When a single Pb adatom on the Au(100) surface is calculated with r2SCAN+rVV10, the energy change on exchange with a surface atom is 0.385 eV.

We ran r2SCAN+rVV10 on a single Al atom adsorbed on the Cu(100) surface at a biaxial tensile strain of 1.5% and found that its energy change on exchange with a surface atom is -0.171 eV.

When a single Pt adatom on the Rh(110) surface is calculated with PBEsol, the energy change on exchange with a surface atom is 0.135 eV.

We ran RPBE on a single Rh adatom on the Fe(100) surface and found that its energy change on exchange with a surface atom is 0.362 eV.